cesium hexafluoroiodate(V) in R$\bar{3}$, (11$\bar{2}$0) face, slab thickness = 16.2 Å by PET-MAD-S 1.6 (machine-learned potential) -> γ$_{surf}$ 0.01 J/m2
LaPdGa$_2$Si (010) in Imm2, slab thickness = 12.6 Å by GGA-PBEsol -> γ$_{surf}$ 1.27 J/m2
La$_2$Ni$_2$Ga (110) in Cmmm, slab thickness = 11.3 Å by r2SCAN+SOC -> γ$_{surf}$ 1.18 J/m2
Y$_2$AsSb (11$\bar{2}$0) in P6$_3$/mmc, slab thickness = 4.2 Å by GGA-PBEsol -> γ$_{surf}$ 1.00 J/m2
Mg2PtSn in P63/mmc, (0001) surface, 4.2 Å film by DFT-LDA (remark: doubtful: it includes the strain energy of another functional's geometry) -> γ$_{surf}$ 1.06 J/m2
SrSn$_2$Te$_3$ (11$\bar{2}$0) in P$\bar{3}$m1, slab thickness = 11.3 Å by HISS (remark: doubtful: it includes the strain energy of another functional's geometry) -> γ$_{surf}$ 0.41 J/m2
RbAlSbH in R3m, (11-20) surface, 13.1 Å film by r²SCAN -> γ$_{surf}$ 0.40 J/m2
NaCaP (110) in F$\bar{4}$3m, slab thickness = 19.0 Å by r2SCAN+D3(BJ) -> γ$_{surf}$ 0.81 J/m2